Computed values

formula  space group  method  mixing energy relative to NiSn2 and NiGe2 in the Fm-3m structure [meV atom⁻¹]
NiSnGe  F-43m  RPA@r2SCAN  21.96